Simulation summary

Calculations on Gd on In's site in zinc-blende InAs [F-43m] (neutral) with r2SCAN yield a shortest Gd–As distance around Gd (×4) of 2.78 angstrom.